DFT results

orthorhombic HfGeO4 [P2_12_12], neutral point defect O_i, 24-atom cell / LDA / computed widest gap near the Fermi level 2.844 eV / computed gap between filled and empty levels 2.844 eV
orthorhombic K2TlPO4 [Imm2], (100) surface, 5.7 Å film / HSE06 / mean distance to the nearest neighbour 1.894 Å / distance between the film's outermost nuclei 3.790 Å / shortest distance between two atoms 1.534 Å
SrMgPd, film, in (100) orientation,, about 8 Å thick, with Au for the outermost Pd / HSE06 / work function 3.55 eV
MnAlSi [P4/nmm], (001) surface, 17.1 Å film / MACE-MPA-0 (machine-learned potential) / surface energy 1.60 J/m²
LuCl2Br [C2/m] / rev-vdW-DF2 / energy of formation -2.30 eV per atom
W2O3I4 [C2/m], sheet, 2 layers / r2SCAN+rVV10 / computed band gap 0.00 eV
rhombohedral PdAuBi6 [R-3], (11-20) surface, 3.5 Å film / r2SCAN / mean distance to the nearest neighbour 2.785 Å / distance between the film's outermost nuclei 2.475 Å / shortest distance between two atoms 2.700 Å
hexagonal Ti4GaC2As [P-6m2], (11-20) surface, 7.7 Å film / GAM / density of states within about 0.2 eV of the Fermi level 0.603 states/eV per atom
cubic TiMo6Al [Pm-3], point defect Si_Al, 1 in 4 / PBEsol / substitution energy -0.42 eV
orthorhombic AlGaGeO5 [Cmc2_1] / MACE-MPA-0+D3(BJ) (machine-learned potential) / transverse speed of sound in a polycrystal 4.143 km/s / elastic Debye temperature 630.6 K
YMnGe [P4/nmm], (001) surface, 14.3 Å film / r2SCAN (remark: doubtful) / surface energy 0.87 J/m²
monoclinic Hf2Co3Si4 [P2_1/c], neutral point defect Co_Hf, 36-atom cell, from the pure elements / r2SCAN (remark: doubtful) / defect formation energy 2.87 eV